Calculated properties

In-Ga-Zn oxide (amorphous, 1:4:1 metal atomic ratio), Ga atom (bonded to 5 O; 3.32 Å from the defect) at interstitial H (charge -1; as a hydroxyl; nearest metals Ga at 2.4 Å, Zn at 2.5 Å, Ga at 2.8 Å, In at 2.8 Å and Zn at 3.0 Å); r²SCAN (remark: not checked against measurements; a learned potential made the glass; metals trap two of the electrons, and in HSE06 such forms are almost never as stable as charge +1; without the cell's charged background, about 0.2 eV higher per unit of positive charge; with the core hole its sign may differ); ΔEB(Ga 1s, initial state) with respect to the pristine-film Ga average -0.11 eV; initial-state contribution to the Ga 1s binding energy shift, referenced to the same atom with no defect present 0.00 eV
wurtzite GaN (space group P63mc), complex of a silicon-on-gallium substitution and a beryllium-on-gallium substitution (Si_{Ga}–Be_{Ga}), charge 0, atom: Be with 4 N at 1.77 to 2.02 Å, part of the defect; r²SCAN ΔSCF (remark: such values missed their lab check, which had only other elements; functionals differ on Be's initial-state shifts); initial-state component of the Be 1s XPS chemical shift, referenced to beryllium substituting for gallium in the -1 charge state 0.51 eV; final-state contribution to the Be 1s core-level shift relative to Be on the Ga site in charge state -1 0.10 eV
hydroxyl-terminated α-Al2O3(0001), 15.3 bridging OH per nm², reaction (O)2AlEt* + H2O → (O)2Al(OH)* + C2H6 (co-reactant's ligand exchange; following O-H* + AlEt3 → O-AlEt2* + C2H6 and then O-H* + O-AlEt2* → (O)2AlEt* + C2H6; the grafted Al is bonded to two O and one OH of the surface), surface cell area 1.37 nm²; transition-state theory on RPBE//r²SCAN+rVV10 (remark: r2SCAN+rVV10 missed its lab check on barriers); log10[k(300 °C)/s⁻¹], starting from the adsorbed state 4.1
bare (0001)-oriented titanium surface, C atom (in C2H5S; bonded to 2 H, C and S) of reacted EtSH (split into C2H5S (on Ti) and H (on Ti)), at a coverage of 0.84/nm²; r²SCAN on r²SCAN+rVV10 geometries (remark: other products may be lower); C Bader charge (ground state) -0.06 e; Q_Bader of C (final state, incl. core-hole charge) -1.06 e; core-hole-induced increase in the adsorbate's Bader electron count (overestimates CT) 0.76
Σ3 (111)[1-10] symmetric tilt grain-boundary diffusion of the substitutional Co–vacancy pair, vacancy on Al sites, in CsCl-type RhAl; RPBE (remark: not checked against measurements); segregation energy relative to the same defect in bulk RhAl (negative = favourable) -0.80 eV
supported Al_5 cluster on 1L SnS2 (1T polytype), lowest-energy structure found, unreacted with the surface; r²SCAN+rVV10 (remark: this method missed its lab check; a larger cell may hold a lower, longer shape; rests on an intact structure that is metastable against reacting with the surface); E/atom above the bulk metal 0.93 eV; per-atom atomization energy of the supported cluster, to free atoms and the bare surface 2.81 eV; binding energy relative to separate adsorbed clusters of 3 and 2 atoms (positive if bound) 0.73 eV
PtF4 on Pt(111); rev-vdW-DF2 (remark: this method missed its lab check on binding energies); free energy of adsorption with harmonic vibrational contributions at 200 °C and 10 Pa -1.44 eV; free energy of adsorption with harmonic vibrational contributions at 300 °C and 10 Pa -1.19 eV; free energy of adsorption with harmonic vibrational contributions at 400 °C and 10 Pa -0.93 eV
NbSi2 (space group P6222), vacancy-mediated calcium diffusion, substitutional on the Si site, paired with a Si vacancy, chemical potentials limited by the elemental phases or spontaneous vacancy formation, competing compounds neglected; r²SCAN (remark: this method missed its lab check; diffusion in real samples may be far faster); Q with thermal equilibrium vacancies (Nb-rich limit) 2.03 eV; Q with thermal equilibrium vacancies (Si-rich limit) 2.84 eV
Si-O bond breaking in Si(OH)3-OSi(CH3)3 by water attack in aqueous solution, as a cluster model of a silylated oxide or low-k film, +3 explicit H2O, pure H2O, associative, not the lowest path found; r²SCAN-D4/SMD//B3LYP-D4 (remark: this method missed its lab check); Gibbs free energy barrier at 25 °C (largest rise from the reactants or any preceding minimum) 88.0 kJ mol⁻¹
the aqueous cleavage of the In-N bond of In(OH)F(H2O)-NHIn(OH)2(H2O) (a cluster model of InN) by HF2⁻, 3 further explicit waters, etchant at 1 mol/L, a path on which the metal first binds the new group; PBE0-D3(BJ)/SMD//B3LYP-D4 (remark: this method missed its lab check; includes the metal's uptake of water; the metal may hold too few waters; forms with a further bridge, which can be much lower, were left out); Gibbs free energy change from the isolated reactants to the first transition state, where the indium–fluorine bond forms and the indium–oxygen bond breaks, at 25 °C -4.4 kJ mol⁻¹
surface reaction CH2CCHCCH2* → CH2CCHCCH* + H* over η2-CuAl(001) (Al/Cu termination, b < c < a setting); harmonic transition-state theory on RPBE//rev-vdW-DF2; log10 of the forward rate coefficient in s⁻¹ at 200 °C -1.4; log10 of the forward rate coefficient in s⁻¹ at 300 °C 1.2; log10 of the forward rate coefficient in s⁻¹ at 400 °C 3.0; common logarithm of the rate constant of the back reaction in s⁻¹ per site, at 300 °C and unit coverages 5.6
Si0.5Ge0.5(100)-(2×1) with its dimer atoms each bearing one Cl, etch step (*Ge)(*Si)GeCl2 + Cl(g) → (*Ge)GeCl3 + *Si• (Cl• breaking the Ge-Si back bond, from the Ge side; once the site has reacted with 1 Cl2), at a site where one Ge atom starts bonded to Cl at 2.18, Cl at 2.27, Si at 2.44, Ge at 2.53 Å, 1.22 nm² cell; transition-state theory on HSE06-D3(BJ)//r²SCAN+rVV10 with a CCSD(T) cluster correction (remark: this method missed its lab check on barriers; includes the strain of a crowded layer; one random arrangement of the alloy; semilocal DFT tends to lower or remove radicals' barriers; the path was followed in a higher electronic state; the saddle may be that of another motion); log10 of the kinetic constant in s⁻¹ for the adsorbed molecule passing over the barrier at 25 °C 10.3